Calculated properties

rearranged amorphous Si3N4 with NH2 and NH, then modified by adding 6.9 HF per nm², recoil ejection of SiF2(NH2)(NH3) from the surface, kick along the outward normal to the group fragment of 1 Si, 2 F, 2 N and 5 H as a whole, which has 1 Si-N bond to the surface and whose Si lies 1.24 Å below the highest atom, 1.16 nm² cell at 0 K; RPBE on r2SCAN geometries (remark: not checked against measurements; a learned potential made the glass); frozen-atom removal energy (to take neutral fragment of 1 Si, 2 F, 2 N and 5 H far away with every atom frozen) 4.90 eV
α-cristobalite SiO2(101) slab bearing 4.9 single silanols (≡Si-OH) per square nanometer of surface, band of the twist of CH2 bonded to C and N (2 modes per cell) at the reacting site after the step O-H* + SiMe3(NEt2) → O-SiMe2(NEt2)* + CH4, simulation cell of 1.6 nm²; rev-vdW-DF2 (remark: such values missed their lab check in r2SCAN+rVV10; the product may have lower forms); ω_harm (intensity-weighted mean) 1296 cm⁻¹
a-In-Ga-O (cation ratio In:Ga = 3:1), O atom (of those within 4 Å) whose 1s level changes most at an O vacancy (charge 0); LAK ΔSCF on r2SCAN geometries (remark: not checked against measurements; a learned potential made the glass; some sites may ionize in a larger cell; some sites aren't minima in HSE06; some sites include a lasting rearrangement of the glass); O 1s core-level shift (CLS) averaged over 28 sites and referenced to the mean O binding energy in the defect-free film -0.02 eV; XPS binding-energy shift of O 1s from the oxygen average in the defect-free film (lowest value among 28 sites) -1.58 eV; O 1s core-level binding energy shift relative to the O average in the defect-free film (maximum over 28 sites) 0.64 eV; O 1s ΔBE spread (1σ over 28 sites) 0.41 eV; mean O 1s binding-energy shift of the 10 sites coordinated by 2 In and 1 Ga, referenced to the mean for O in the defect-free film -0.04 eV; mean O 1s binding-energy shift of the 3 sites coordinated by 2 In and 2 Ga, referenced to the mean for O in the defect-free film 0.12 eV
cubic MgZn3Se4 in P-43m, no. 215, gallium substituting for zinc (GaZn), ordered phase of the alloy, optimal growth conditions for incorporation, chemical potentials of 0 eV (Ga) and -0.32 eV (Zn) relative to their elemental references; r2SCAN with HSE06 band edges (remark: not checked against measurements); defect formation energy at the valence band maximum (q = +1) -1.32 eV; defect formation energy at the valence band maximum (q = -1) 3.85 eV; formation energy with the Fermi level at midgap -0.01 eV
diffusion of F toward the bulk at the stepped Ir(211) surface, most weakly bound F adatom at a coverage of 5.5 atoms/nm² (4 per cell), the rest remaining adsorbed, from its most stable surface site to its most stable subsurface site within 2.15 Å of the surface; RPBE + harmonic transition-state theory on rescaled rev-vdW-DF2 geometries and vibrations (remark: not checked against measurements; the saddle leads to a state with a displaced host atom); log₁₀[k(200 °C)/s⁻¹] -41.0; log₁₀[k(300 °C)/s⁻¹] -31.7; log₁₀[k(400 °C)/s⁻¹] -25.1
monoclinic HfO2 in P21/c, C on O's site next to Sc on Hf's site, charge 0, spin 1/2, on the O site with 3 Hf at a mean 2.08 Å, about C1 symmetry, nucleus: O with 3 Hf at 2.04 to 2.11 Å, 2.73 Å from the atom with the most spin; PBEsol on HSE06 geometries; isotropic hyperfine parameter a for ¹⁷O -10.3 MHz; anisotropic ¹⁷O hyperfine coupling constant b (A∥ = a + 2b) -6.72 MHz; ¹⁷O nuclear quadrupole coupling e²Qq/h 0.74 MHz; spin density integrated over the atom's Voronoi cell 0.045 electrons
MgO in Fm-3m, Ti on Mg's site next to a vacancy of O, charge +1, spin 1/2, about C2v symmetry, nucleus: Mg with 5 O at 2.06 to 2.10 Å, 4.23 Å from the atom with the most spin; PBEsol on HSE06 geometries (remark: the isotropic part lacks core polarization); ²⁵Mg isotropic hyperfine coupling constant 2.77 MHz; anisotropic ²⁵Mg hyperfine coupling constant b (A∥ = a + 2b) 0.11 MHz
θ-Al2O3 in C2/m, vacancy of O, on the O site with 3 Al neighbours at a mean 1.83 Å, net spin 1 μB at charge +1 and 0 μB at charge 0, in a metastable form at charge 0; r2SCAN meta-GGA (remark: one charge is never the lowest (negative U); this method missed its lab check); (+/0) charge transition level above the VBM 2.54 eV; (+/0) charge transition level below the CBM 3.03 eV